cubic CaScAgSn [F-43m] was studied in r2SCAN meta-GGA, where its scandium 3d occupation number per atom equals 1.8, its Sc 3d-band center vs. EF (occupied states) equals -1.90 eV, its silver 4d occupation number per atom equals 9.8, its Ag 4d-band center vs. EF (occupied states) equals -5.31 eV, its tin 5s occupation number per atom equals 1.6 and its Sn 5s-band center vs. EF (occupied states) equals -7.88 eV.